DFT results

With r²SCAN+rVV10, we obtain for Sr-doped polar orthorhombic HfO2 (Pca2₁) with Sr on 3.12% of cation sites and charge-compensating vacancies on 1.56% of O sites (Hf31SrO63 SQS (one configuration), (111) film strained biaxially by -2%, collective polarization reversal, anions crossing the cation planes, Pbcm-mediated) (remark: this method missed its lab check; real films switch at far lower fields) an intrinsic switching field from the maximum slope of the energy path, forward of 18.3 MV/cm and an ideal coercive field from the steepest point of the switching energy profile, backward of 20.9 MV/cm. With PBEsol, we obtain for polar orthorhombic (Pca21) Hf0.5Zr0.5O2 with Lu on 6.25% of the cation sites and Ta on 6.25% of the cation sites (unstressed, a single quasi-random Hf14Zr14Lu2Ta2O64 supercell, uniform P reversal in which polar and spacer layers trade places) (remark: the same calculation in r2SCAN+rVV10 missed its lab check; another path to the same state is lower; real films switch at far lower fields) an intrinsic switching field from the maximum slope of the energy path, forward of 14.9 MV/cm and an ideal coercive field from the steepest point of the switching energy profile, backward of 14.9 MV/cm. Calculations on titanium-doped Hf0.5Zr0.5O2 in the polar Pca2_1 phase, Ti on 6.25% of cation sites ((001) film, +2% biaxial strain, Hf15Zr15Ti2O64 SQS cell, homogeneous polarization switching with polar and spacer layers interchanged) with r2SCAN (remark: the same calculation in r2SCAN+rVV10 missed its lab check; real films switch at far lower fields) yield an intrinsic switching field from the maximum slope of the energy path, forward of 26.7 MV/cm and an ideal coercive field from the steepest point of the switching energy profile, backward of 29.7 MV/cm. Calculations on wurtzite-type AlN with boron substituted on 4.17% of the cation sites ((0001) thin film, in-plane biaxial strain 0%, one Al46B2N48 quasirandom supercell, homogeneous ferroelectric switching along the path through the planar h-BN-like configuration) with r2SCAN (remark: the same calculation in r2SCAN+rVV10 missed its lab check; real films switch at far lower fields) yield an intrinsic switching field from the maximum slope of the energy path, forward of 37.5 MV/cm and an ideal coercive field from the steepest point of the switching energy profile, backward of 37.5 MV/cm.